With DFT (r2SCAN), we obtain for an In atom (with a share of the trapped electrons; neighbours O at 2.12, 2.14, 2.30 and 2.37 Å; nearest metal In at 2.87 Å; 1.69 Å from the defect) at an O vacancy with one H 4.0 Å away (charge -1; as H on metal; the missing O was bonded to 2 In and 2 Zn; the metals nearest to the vacant site are In at 1.3 Å, In at 1.7 Å, In at 2.8 Å, Zn at 3.8 Å and Ga at 3.8 Å) in In-Ga-Zn oxide (amorphous, 3:1:2 metal atomic ratio) (remark: not checked against measurements; a learned potential made the glass; metals trap two of the electrons, and in HSE06 such forms are almost never as stable as charge +1; without the cell's charged background, about 0.2 eV higher per unit of positive charge; with the core hole its sign may differ) an initial-state In 1s core-level shift (CLS) from the mean In binding energy in the defect-free film of 0.20 eV and a defect-induced initial-state shift in the In 1s binding energy of the same atom of 0.45 eV. With DFT (r2SCAN), we obtain for an In atom (bonded to 6 O; to 5 O without the defect; 3.87 Å from the defect) at interstitial H (charge -1; as H on metal; nearest metals In at 1.9 Å, In at 1.9 Å, In at 2.5 Å, In at 3.1 Å and In at 3.4 Å) in amorphous ternary oxide containing indium and zinc in a mole ratio of 2 to 1 (remark: not checked against measurements; a learned potential made the glass; the structure isn't a minimum in HSE06; usually not the lowest form at this charge; includes a lasting rearrangement of the glass; without the cell's charged background, about 0.2 eV higher per unit of positive charge; with the core hole its sign may differ) an initial-state In 1s core-level shift (CLS) from the mean In binding energy in the defect-free film of -0.17 eV and a defect-induced initial-state shift in the In 1s binding energy of the same atom of -0.67 eV. With DFT (r2SCAN), we obtain for an In atom (bonded to 5 O; to 6 O without the defect; 3.47 Å from the defect) at an O vacancy (charge +2; the missing O was bonded to 4 In; nearest metals In at 2.3 Å, In at 2.7 Å, In at 2.7 Å, In at 2.9 Å and In at 3.5 Å) in amorphous ternary oxide containing indium and zinc in a mole ratio of 5 to 1 (remark: not checked against measurements; a learned potential made the glass; includes a lasting rearrangement of the glass; without the cell's charged background, about 0.2 eV higher per unit of positive charge; with the core hole its sign may differ) an initial-state In 1s core-level shift (CLS) from the mean In binding energy in the defect-free film of 0.11 eV and a defect-induced initial-state shift in the In 1s binding energy of the same atom of -0.05 eV. With DFT (r2SCAN), we obtain for an In atom (bonded to 5 O; 4.00 Å from the defect) at interstitial H (charge -1; as H on metal; nearest metals Zn at 1.6 Å, In at 1.9 Å, In at 2.8 Å, Ga at 3.1 Å and In at 3.4 Å) in In-Ga-Zn oxide (amorphous, 3:2:1 metal atomic ratio) (remark: not checked against measurements; a learned potential made the glass; usually not the lowest form at this charge; includes a lasting rearrangement of the glass; without the cell's charged background, about 0.2 eV higher per unit of positive charge; with the core hole its sign may differ) an initial-state In 1s core-level shift (CLS) from the mean In binding energy in the defect-free film of -0.34 eV and a defect-induced initial-state shift in the In 1s binding energy of the same atom of -0.04 eV. With DFT (r2SCAN), we obtain for an In atom (bonded to 5 O and 1 H; to 6 O without the defect; 2.08 Å from the defect) at an O vacancy holding one H (charge +1; as H on metal; the missing O was bonded to 2 In, 1 Ga and 1 Zn; nearest metals Ga at 1.6 Å, Zn at 2.1 Å, In at 2.4 Å, In at 2.5 Å and Ga at 3.2 Å) in amorphous In-Ga-Zn oxide (In:Ga:Zn = 4:1:1) (remark: not checked against measurements; a learned potential made the glass; without the cell's charged background, about 0.2 eV higher per unit of positive charge; with the core hole its sign may differ) an initial-state In 1s core-level shift (CLS) from the mean In binding energy in the defect-free film of 0.20 eV and a defect-induced initial-state shift in the In 1s binding energy of the same atom of 0.07 eV. With DFT (r2SCAN), we obtain for an In atom (bonded to 6 O; to 5 O without the defect; 3.93 Å from the defect) at an O vacancy with one H 2.7 Å away (charge -1; as H on metal; the missing O was bonded to 1 In, 1 Ga and 1 Zn; the metals nearest to the vacant site are Zn at 1.8 Å, In at 1.8 Å, In at 2.8 Å, In at 2.9 Å and Ga at 3.1 Å) in amorphous In-Ga-Zn oxide (In:Ga:Zn = 4:2:3) (remark: not checked against measurements; a learned potential made the glass; metals trap two of the electrons, and in HSE06 such forms are almost never as stable as charge +1; without the cell's charged background, about 0.2 eV higher per unit of positive charge; with the core hole its sign may differ) an initial-state In 1s core-level shift (CLS) from the mean In binding energy in the defect-free film of -0.55 eV and a defect-induced initial-state shift in the In 1s binding energy of the same atom of -0.53 eV. With DFT (r2SCAN), we obtain for an In atom (bonded to 5 O; 3.89 Å from the defect) at an O vacancy (charge +2; the missing O was bonded to 4 In; nearest metals In at 2.2 Å, In at 2.4 Å, In at 2.7 Å, In at 2.8 Å and In at 3.5 Å) in In-Ga-Zn oxide (amorphous, 10:1:1 metal atomic ratio) (remark: not checked against measurements; a learned potential made the glass; without the cell's charged background, about 0.2 eV higher per unit of positive charge; with the core hole its sign may differ) an initial-state In 1s core-level shift (CLS) from the mean In binding energy in the defect-free film of 0.00 eV and a defect-induced initial-state shift in the In 1s binding energy of the same atom of 0.07 eV. Calculations on an In atom (bonded to 6 O; 3.33 Å from the defect) at an O vacancy holding two H (charge 0; as two H on metals; the missing O was bonded to 3 In and 1 Zn; nearest metals Zn at 1.9 Å, In at 2.1 Å, In at 2.2 Å, In at 2.8 Å and In at 3.0 Å) in amorphous ternary oxide containing indium and zinc in a mole ratio of 1 to 1 with DFT (r2SCAN) (remark: not checked against measurements; a learned potential made the glass; with the core hole its sign may differ) yield an initial-state In 1s core-level shift (CLS) from the mean In binding energy in the defect-free film of 0.23 eV and a defect-induced initial-state shift in the In 1s binding energy of the same atom of 0.10 eV. Calculations on an In atom (bonded to 5 O and 1 H; to 6 O without the defect; 2.25 Å from the defect) at an O vacancy with one H 3.4 Å away (charge -1; as H on metal; the missing O was bonded to 3 In and 1 Ga; the metals nearest to the vacant site are Ga at 1.5 Å, Zn at 1.9 Å, Ga at 2.2 Å, Zn at 3.2 Å and Ga at 3.3 Å) in amorphous-phase InGaZnO4 with DFT (r2SCAN) (remark: not checked against measurements; a learned potential made the glass; metals trap two of the electrons, and in HSE06 such forms are almost never as stable as charge +1; without the cell's charged background, about 0.2 eV higher per unit of positive charge; with the core hole its sign may differ) yield an initial-state In 1s core-level shift (CLS) from the mean In binding energy in the defect-free film of 0.25 eV and a defect-induced initial-state shift in the In 1s binding energy of the same atom of 0.37 eV. Calculations on an In atom (bonded to 5 O; 3.55 Å from the defect) at interstitial H (charge -1; as H on metal; nearest metals In at 1.9 Å, In at 2.8 Å, In at 2.8 Å, In at 3.1 Å and In at 3.5 Å) in amorphous-phase In2O3 with DFT (r2SCAN) (remark: not checked against measurements; a learned potential made the glass; usually not the lowest form at this charge; without the cell's charged background, about 0.2 eV higher per unit of positive charge; with the core hole its sign may differ) yield an initial-state In 1s core-level shift (CLS) from the mean In binding energy in the defect-free film of 0.12 eV and a defect-induced initial-state shift in the In 1s binding energy of the same atom of 0.00 eV. Calculations on an In atom (bonded to 5 O; 3.54 Å from the defect) at an O vacancy holding one H (charge +1; as H on metal; the missing O was bonded to 2 In and 1 Ga; nearest metals Ga at 1.9 Å, In at 2.1 Å, In at 2.2 Å, In at 3.4 Å and In at 3.6 Å) in amorphous ternary oxide containing indium and gallium in a mole ratio of 2 to 1 with DFT (r2SCAN) (remark: not checked against measurements; a learned potential made the glass; without the cell's charged background, about 0.2 eV higher per unit of positive charge; with the core hole its sign may differ) yield an initial-state In 1s core-level shift (CLS) from the mean In binding energy in the defect-free film of 0.63 eV and a defect-induced initial-state shift in the In 1s binding energy of the same atom of 0.06 eV. Calculations on an In atom (neighbours O at 2.01, 2.06, 2.11 and 2.16 Å; nearest metal Zn at 2.92 Å; 2.59 Å from the defect) at an O vacancy (charge +2; the missing O was bonded to 2 In and 1 Ga; nearest metals Ga at 1.8 Å, In at 2.4 Å, In at 2.6 Å, Zn at 3.2 Å and In at 3.5 Å) in In-Ga-Zn oxide (amorphous, 5:1:6 metal atomic ratio) with DFT (r2SCAN) (remark: not checked against measurements; a learned potential made the glass; without the cell's charged background, about 0.2 eV higher per unit of positive charge; with the core hole its sign may differ) yield an initial-state In 1s core-level shift (CLS) from the mean In binding energy in the defect-free film of 0.75 eV and a defect-induced initial-state shift in the In 1s binding energy of the same atom of 0.41 eV.